Computed values

With HSE06, we obtain for interstitial H near the interface of Si3N4 on the polar faces of GaN (0.0 Å into the amorphous Si3N4 from interface 2, the N face, (000-1), of GaN against Si3N4, bonded to 1 N at charge +1, bonded to 1 N at charge -1) (remark: one site in one model; shallow levels aren't counted; the defect moves or rebonds away from this site; the H stays a proton, with its electrons on the stack's own atoms) a stable charge with the Fermi level at the VBM of GaN of 1 e and a stable charge with the Fermi level at the CBM of GaN of -1 e.

With r2SCAN, we obtain for a dangling bond on an N atom bonded to three Ga, near SiO2/polar-GaN interfaces (distance from interface 2 1.1 Å, within GaN, (000-1) N-face in contact with SiO2) (remark: one site in one model; shallow levels aren't counted) a stable charge with the Fermi level at the VBM of GaN of 0.00 e and a stable charge with the Fermi level at the CBM of GaN of -1 e.

With HISS, we obtain for an interface-adjacent H interstitial in the Al2O3/GaN(0001) heterostructure (a-Al2O3 on Ga-face GaN(0001), interface 1, 3.7 Å into the a-Al2O3, 1 O neighbours for q = +1, 1 Al for q = -1) (remark: one site in one model; shallow levels aren't counted; its depth differs with its charge) a stable charge with the Fermi level at the VBM of GaN of 1 e and a stable charge with the Fermi level at the CBM of GaN of -1 e.

With TASK, we obtain for an N vacancy with added H near the interface of pseudomorphic Al0.25Ga0.75N on GaN(0001) (distance from interface 1 1.6 Å, within GaN, (0001) Ga-face in contact with Al0.25Ga0.75N) (remark: one site in one model; shallow levels aren't counted; the passivant doesn't stay bonded at the defect) a stable charge with the Fermi level at the VBM of GaN of 2 e and a stable charge with the Fermi level at the CBM of GaN of 0.00 e.